DFT results

Ag4In2SnSb (Pm) by MACE-MPA-0 (machine-learned potential) (remark: doubtful: it relaxed to a cell whose proportions differ from the given one's by over 8%) → mean atomic volume 22.5 Å³/atom
CoNiCuAl (P4mm), on the lattice of RuNiCuAl by vdW-DF-cx → total magnetic moment per atom 0.47 Bohr magnetons per atom
Hf3Ru3GeSi2 (P-62m) by SevenNet-0 (machine-learned potential) → formation energy per atom -0.90 eV atom⁻¹
HfTi4C5 (R-3m), +3% uniaxial strain along [11-20] by GFN1-xTB (tight binding) → mean atomic volume 10.4 Å³/atom
Rb3KCu2As2 (Pm) by HSE06 → formation energy per atom -0.40 eV atom⁻¹
HfW2S8 (P-3m1) by rev-vdW-DF2 → hole effective mass (harmonic mean over directions) 0.727 m_e
gamma-Nb4N3 (I4/mmm), -0.75% uniaxial strain along [110] by PBEsol → near-Fermi-level density of states (DOS, window half-width ≈ 0.2 eV) 0.406 states/eV per atom, strain-induced change in total energy 0.750 meV atom⁻¹, uniaxial stress (tension positive) -2.771 GPa
LaMnNP (P4/nmm), spins alternating (110) planes by HSE06 → calculated bandgap 0.00 eV
CeAsSb (P4/nmm) by HSE06 (remark: doubtful: it includes the strain energy of another functional's geometry) → formation energy per atom -1.10 eV atom⁻¹
Ta2MnPt9 (P4/mmm) by HISS → near-Fermi-level density of states (DOS, window half-width ≈ 0.4 eV) 0.151 states/eV per atom, spin polarization ratio near the Fermi energy 0.41 %, largest local spin magnetic moment μ_spin 4.592 μB
α-TeO2 (P41212), +2% uniaxial strain along [001], other dimensions held by HSE06 → calculated bandgap 4.18 eV [observed: unstrained TeO2 (P41212): optical gap = 3.5 eV]
Pb4SSe2Te (Cccm) by mTASK (remark: doubtful) → k (589 nm) 0.194
delafossite-type CuNbN2 by r2SCAN → mean atomic volume 12.4 Å³/atom
CsTaAs2O8 (C2/m), +0.5% biaxial strain in the (010) plane by HSE06 → mean atomic volume 18.8 Å³/atom
MoPd5 (Cmmm) by r2SCAN → near-Fermi-level density of states (DOS, window half-width ≈ 0.2 eV) 0.802 states/eV per atom
La2Rh2SiGeN2 (Imma) by PBEsol → near-Fermi-level density of states (DOS, window half-width ≈ 0.4 eV) 0.370 states/eV per atom